DFT results

| formula | symmetry | case | functional | remark | net spin moment of the cell [μB] | largest spin moment on one atom [μB] |
|---|---|---|---|---|---|---|
| CuSO3 | C2/m | neutral vacant Cu site (VCu), 30-site supercell | SCAN+rVV10 | doubtful | 0.036 | 0.574 |
| 3R β-CuCNS | R3m | Al substituting for C, 1 in 13 | DFT-LDA | - | 1 | 0.598 |
| alpha-NiMoO4 | - | Re at the Mo position (ReMo) (site 2 of 2), 1/4 substitution | LDA+U | - | 7 | 1.668 |
| cotunnite HfO2 | Pnma | Co substituting for Hf, 25% Co | optB88-vdW | - | 1 | 0.780 |
| scheelite-type ScVO4 | - | Pb at the vanadium position (Pb_V), 1/4 substitution | PBEsol+U | - | 0.999 | 0.162 |
| Sb2CrS6 | P-1 | Se at the S position (SeS) (next to 1 Cr and 2 Sb), 1/24 substitution | HSE | - | 9.319 | 3.008 |
| wurtzite ZnS | P63mc | V substituting for Zn, 1 in 24 | r²SCAN | - | 3 | 2.412 |
| CsSnF2Br | Cm | neutral vacant F site (VF), 35-site supercell | r²SCAN | - | 0.998 | 0.330 |
| K2B2Se7 | P-1 | neutral B-on-Se antisite (site 3 of 4), 44-atom cell | GGA-PBEsol | - | 1 | 0.235 |
| SrInP | P3m1 | neutral vacant P site (VP), 27-site supercell | DD-r²SCANH | - | 1 | 0.058 |
| In3Ga4P5As2 | Cm | neutral antisite Ga on the As sublattice (GaAs) (next to 4 Ga), 42-site supercell | GGA-PBEsol | doubtful: it relaxed to a cell whose proportions differ from the given one's by over 8% | 0.192 | 0.035 |
| h-WO3 | P6/mmm | Pt at the W position (PtW), 11.1% Pt doping | r²SCAN | - | 2 | 0.506 |